HSE gives interstitial Os in diamond cubic Si (Fd-3m) (charge -1, spin 1/2, about D2d symmetry) a combined contribution of all osmium atoms to the net spin magnetisation of 0.48 electrons and a combined contribution of all silicon atoms to the net spin magnetisation of 0.52 electrons.